Simulation summary

surface-bound AlHF on aluminum-terminated Al3Ti(110) by optB88-vdW//rev-vdW-DF2 (remark: the same calculation in rev-vdW-DF2 missed its lab check) → ΔE_form with Al(s) and HF(g) as reference states -2.26 eV